Computed values

Within PW6B95-D3(BJ)//ωB97X-D3(BJ), an intermediate of the gas-phase ligand exchange AlH(C2H5)2 + AlH3 → AlH2(C2H5) + AlH2(C2H5) (singlet, with both the old and the new bonds) (remark: not checked against measurements) is found to have an enthalpy relative to the separated reactants at 298 K of -127.0 kJ/mol.
the product complex of the gas-phase abstraction Rh(Me-amd)(CO)2 + F → Rh(CH3NC(CH3)NCH2)(CO)2 + HF (doublet; Me-amd: N,N'-dimethylacetamidinate) was studied in PBE0-D3(BJ)//ωB97X-D3(BJ) (remark: not checked against measurements), where its enthalpy relative to the separated reactants at 298 K equals -257.1 kJ/mol.
Within PBE0-D3(BJ)//ωB97X-D3(BJ), the reactant-side complex (gas-phase protolysis, Ti(NH2)2Br2 + NH3 → Ti(NH2)3Br + HBr) (singlet) (remark: not checked against measurements) is found to have an enthalpy relative to the separated reactants at 298 K of -60.2 kJ/mol.
the reactant complex of the gas-phase insertion NiCl2 + SiF2 → Ni(SiClF2)Cl (triplet) was studied in r²SCAN-D4//ωB97X-D3(BJ) (remark: not checked against measurements), where its enthalpy relative to the separated reactants at 298 K equals -62.7 kJ/mol.
the gas-phase MoH(O)2Br···AlH3 adduct formed prior to ligand exchange to MoH2(O)2 and AlH2Br (singlet) was studied in r²SCAN-D4//ωB97X-D3(BJ) (remark: not checked against measurements), where its enthalpy relative to the separated reactants at 298 K equals -107.0 kJ/mol.
Within ωB97M-V//ωB97X-D3(BJ), the product adduct in the gas-phase ligand-exchange reaction of W(CH3)6 with AlH3 to give WH(CH3)5 and AlH2(CH3) (singlet) (remark: not checked against measurements) is found to have an enthalpy relative to the separated reactants at 298 K of -179.7 kJ/mol.
the reactant complex of the gas-phase addition MoO2Cl2 + SiH3N(CH3)2 → MoO(N(CH3)2)(SiH3O)Cl2 (singlet) was studied in PW6B95-D3(BJ)//ωB97X-D3(BJ) (remark: not checked against measurements), where its enthalpy relative to the separated reactants at 298 K equals -59.6 kJ/mol.
the reactant-side complex (gas-phase protolysis, Nb(CH3O)5 + HCOOH → Nb(CH3O)4(HCOO) + CH3OH) (singlet) was studied in r²SCAN-D4//ωB97X-D3(BJ) (remark: not checked against measurements), where its enthalpy relative to the separated reactants at 298 K equals -39.8 kJ/mol.
Within PW6B95-D3(BJ)//ωB97X-D3(BJ), the product adduct in the gas-phase ligand-exchange reaction of SiHF3 with AlH3 to give SiH2F2 and AlH2F (singlet) (remark: not checked against measurements) is found to have an enthalpy relative to the separated reactants at 298 K of -82.8 kJ/mol.
the product complex of the gas-phase ligand exchange Mo(CH3)2Cl2 + Al(CH3)3 → Mo(CH3)3Cl + Al(CH3)2Cl (triplet) was studied in PW6B95-D3(BJ)//ωB97X-D3(BJ) (remark: not checked against measurements), where its enthalpy relative to the separated reactants at 298 K equals -102.6 kJ/mol.
the reactant complex of the gas-phase insertion TaI5 + SiHCl → Ta(SiHClI)I4 (singlet) was studied in PBE0-D3(BJ)//ωB97X-D3(BJ) (remark: not checked against measurements), where its enthalpy relative to the separated reactants at 298 K equals -132.9 kJ/mol.
the product complex of the gas-phase protolysis Ti(N(CH3)2)4 + (CH3)3CNH2 → Ti((CH3)3CNH)(N(CH3)2)3 + HN(CH3)2 (singlet) was studied in PW6B95-D3(BJ)//ωB97X-D3(BJ) (remark: not checked against measurements), where its enthalpy relative to the separated reactants at 298 K equals -28.4 kJ/mol.
Within PW6B95-D3(BJ)//ωB97X-D3(BJ), the pre-reaction complex of the gas-phase protolysis TiCl4 + CH3C(O)OH → Ti(CH3C(O)O)Cl3 + HCl (singlet) (remark: not checked against measurements) is found to have an enthalpy relative to the separated reactants at 298 K of -45.7 kJ/mol.
Within ωB97M-V//ωB97X-D3(BJ), the product complex of the gas-phase protolysis RuOF4 + (CH3)3CNH2 → RuO((CH3)3CNH)F3 + HF (singlet) (remark: not checked against measurements) is found to have an enthalpy relative to the separated reactants at 298 K of -135.0 kJ/mol.
Within ωB97M-V//ωB97X-D3(BJ), the product complex of the gas-phase protolysis Nb(N(CH3)2)5 + CH3CH(CH3)OH → Nb(CH3CH(CH3)O)(N(CH3)2)4 + HN(CH3)2 (singlet) (remark: not checked against measurements) is found to have an enthalpy relative to the separated reactants at 298 K of -109.0 kJ/mol.
Within ωB97M-V//ωB97X-D3(BJ), the product adduct in the gas-phase ligand-exchange reaction of RhCl3 with In(CH3)3 to give Rh(CH3)Cl2 and In(CH3)2Cl (singlet) (remark: not checked against measurements; a ground state's spin is unsure) is found to have an enthalpy relative to the separated reactants at 298 K of -308.9 kJ/mol.
Within r²SCAN-D4//ωB97X-D3(BJ), the IrH(PF3)4···SiH2 reactant complex on the gas-phase insertion pathway to Ir(SiH3)(PF3)4 (singlet) (remark: not checked against measurements) is found to have an enthalpy relative to the separated reactants at 298 K of -76.9 kJ/mol.
the product complex of the gas-phase protolysis NbCp(CO)4 + N2H4 → Nb(NH2NH)(CO)4 + CpH (singlet) was studied in ωB97M-V//ωB97X-D3(BJ) (remark: not checked against measurements), where its enthalpy relative to the separated reactants at 298 K equals 129.2 kJ/mol.
the reactant-side complex (gas-phase protolysis, PtF6 + HI → PtF5I + HF) (triplet) was studied in PBE0-D3(BJ)//ωB97X-D3(BJ) (remark: not checked against measurements; strong spin-orbit coupling is left out), where its enthalpy relative to the separated reactants at 298 K equals -102.1 kJ/mol.
Within PBE0-D3(BJ)//ωB97X-D3(BJ), the reactant complex of the gas-phase protolysis W(NH2)2Cl4 + NH3 → W(NH2)3Cl3 + HCl (singlet) (remark: not checked against measurements) is found to have an enthalpy relative to the separated reactants at 298 K of -55.9 kJ/mol.
Within PW6B95-D3(BJ)//ωB97X-D3(BJ), the reactant complex of the gas-phase protolysis Hf(OH)I3 + H2O → Hf(OH)2I2 + HI (singlet) (remark: not checked against measurements) is found to have an enthalpy relative to the separated reactants at 298 K of -62.4 kJ/mol.
the product complex of the gas-phase protolysis MoHCp(CO)3 + N2H4 → MoH(NH2NH)(CO)3 + CpH (singlet) was studied in PBE0-D3(BJ)//ωB97X-D3(BJ) (remark: not checked against measurements), where its enthalpy relative to the separated reactants at 298 K equals 99.6 kJ/mol.
the product complex of the gas-phase protolysis Si(OCH3)2(OH)2 + H2O → Si(OCH3)(OH)3 + CH3OH (singlet) was studied in PW6B95-D3(BJ)//ωB97X-D3(BJ) (remark: not checked against measurements), where its enthalpy relative to the separated reactants at 298 K equals -28.5 kJ/mol.
the product complex of the gas-phase abstraction Ni(acac)2 + NH2 → Ni(CH3C(O)CHC(CH2)O)(acac) + NH3 (quartet; acac: acetylacetonate) was studied in ωB97M-V//ωB97X-D3(BJ) (ωB97X-V for some structures) (remark: not checked against measurements; a ground state's spin is unsure), where its enthalpy relative to the separated reactants at 298 K equals -126.8 kJ/mol.